Calculations on a HfTaAlC(10-10) slab (P6<sub>3</sub>mc, no. 186) with DFT-r2SCAN yield an E<sub>vac</sub> − E<sub>F</sub> of 4.03 eV.